Calculated properties

DFT (PBE) predicts that the (10-10) facet of TaN (tantalum nitride) (P-62m) (16.5 Å thin film) (remark: doubtful: it includes the strain energy of another functional's geometry) has a surface energy σ of 2.7 J m-2.
SevenNet-0 (machine-learned potential) predicts that the (11-20) facet of PtCoO2 delafossite (5.6 Å thin film) has a surface energy σ of 0.6 J m-2.
DFT (LDA) predicts that the (110) facet of W6C5 (C2/m) (8.7 Å thin film) (remark: doubtful: it includes the strain energy of another functional's geometry) has a surface energy σ of 2.7 J m-2.
SevenNet-0 (machine-learned potential) gives the (010) facet of Pd2Al (Pnma) (8.2 Å thin film) a surface energy σ of 1.4 J m-2.
DFT (PBEsol) gives the (100) facet of Cu3In2AlO6 (C2/m) (15.2 Å thin film) a surface energy σ of 1.2 J m-2.
CHGNet 0.3.0 (machine-learned potential) predicts that the (001) facet of alpha-cristobalite silica (12.4 Å thin film) has a surface energy σ of 1.9 J m-2. When SiO2 (amorphous) is measured, the mean surface energy is 0.259 J/m² (296 K, surface in air, HF solution calorimetry).
revPBE gives the (001) facet of rutile hafnium oxide (P4_2/mnm) (8.1 Å thin film) a surface energy σ of 1.9 J m-2.
DFT (PBEsol) predicts that the (11-20) facet of Tl2ClBr (R-3m) (9.1 Å thin film) has a surface energy σ of 0.1 J m-2.
DFT (PBE) predicts that the (010) surface of Ga2Al3P3As2 (Cm) (5.9 Å film) (remark: doubtful: it includes the strain energy of another functional's geometry) has a surface energy σ of 0.8 J m-2.
DFT (r2SCAN) predicts that the (10-10) facet of wurtzite zinc selenide (3.5 Å thin film) has a surface energy σ of 0.3 J m-2. As measured, ZnSe (F-43m) has a surface energy of 0.6 J/m² ((110) face, fracture energy, fracture experiments).
MEAM (force field) gives the (001) surface of CoPt (P2/m) (19.4 Å film) a surface energy σ of 2.0 J m-2.
DFT (LDA) gives the (11-20) facet of GaAlN2 (P3m1) (9.5 Å thin film) (remark: doubtful: it includes the strain energy of another functional's geometry) a surface energy σ of 2.3 J m-2.
PET-MAD-S 1.6 (machine-learned potential) predicts that the (11-20) surface of AlCu (P-6m2) (8.3 Å film) has a surface energy σ of 1.3 J m-2.
SCAN gives the (0001) facet of trigonal tellurium (P3_121) (6.0 Å thin film) (remark: doubtful: it includes the strain energy of another functional's geometry) a surface energy σ of 0.2 J m-2.
PET-OMAD-S (machine-learned potential) gives the (100) facet of InI (indium(I) iodide) (Cmcm) (4.7 Å thin film) a surface energy σ of 0.1 J m-2.
vdW-DF-cx gives the (110) facet of CsCl-type TiRu (6.5 Å thin film) (remark: doubtful: it includes the strain energy of another functional's geometry) a surface energy σ of 3.0 J m-2.
PET-OMAD-S (machine-learned potential) gives the (010) facet of Pb2STe (C2/m) (4.4 Å thin film) a surface energy σ of 0.2 J m-2.
DFT (PBE) gives the (010) surface of K2Au2GeSe4 (Fddd) (7.0 Å film) a surface energy σ of 0.1 J m-2.
DFT (PBEsol) predicts that the (11-20) facet of InAlAsSb (R3m) (4.4 Å thin film) (remark: doubtful: it includes the strain energy of another functional's geometry) has a surface energy σ of 0.5 J m-2.
DFT (PBEsol) predicts that the (0001) facet of Mg3Au (P6_3/mmc) (4.3 Å thin film) (remark: doubtful: it includes the strain energy of another functional's geometry) has a surface energy σ of 0.9 J m-2.
PET-OMat-S+D3(BJ) (machine-learned potential) gives the (010) facet of CdHg2Te3 (Imm2) (6.9 Å thin film) a surface energy σ of 0.3 J m-2.
DFT (PBEsol) gives the (001) facet of rock-salt zirconium nitride (11.4 Å thin film) a surface energy σ of 1.6 J m-2.
DFT (PBE) predicts that the (010) surface of PtPdSe2S2 (P21/c) (8.3 Å film) (remark: doubtful: it includes the strain energy of another functional's geometry) has a surface energy σ of 0.4 J m-2.
DFT (LDA) predicts that the (10-10) facet of TiMoN2 (P-3m1) (7.4 Å thin film) (remark: doubtful: it includes the strain energy of another functional's geometry) has a surface energy σ of 2.6 J m-2.
DFT (PBEsol) gives the (110) facet of HfTaC2 (P4/mmm) (9.0 Å thin film) a surface energy σ of 1.8 J m-2.
CHGNet 0.3.0 (machine-learned potential) predicts that the (001) surface of TiGeO4 (P21/c) (9.8 Å film) has a surface energy σ of 0.7 J m-2.
DFT (PBEsol) predicts that the (100) facet of ZrCuSiP (P4/nmm) (7.1 Å thin film) has a surface energy σ of 2.0 J m-2.
DFT (PBE) predicts that the (10-10) facet of TlBiTe2 (thallium bismuth telluride) (R-3m) (4.0 Å thin film) has a surface energy σ of 0.3 J m-2.
EAM (force field) predicts that the (010) facet of WMo (Cmmm) (4.5 Å thin film) has a surface energy σ of 2.4 J m-2.
DFT (PBE) predicts that the (11-20) facet of WC-type molybdenum mononitride (P-6m2) (10.1 Å thin film) has a surface energy σ of 1.9 J m-2.
DFT (r2SCAN) predicts that the (100) facet of YPtGa3 (I-4m2) (6.1 Å thin film) (remark: doubtful: it includes the strain energy of another functional's geometry) has a surface energy σ of 1.2 J m-2.
LAK predicts that the (11-20) facet of GaInSb2 (P3m1) (4.5 Å thin film) (remark: doubtful: it includes the strain energy of another functional's geometry) has a surface energy σ of 0.3 J m-2.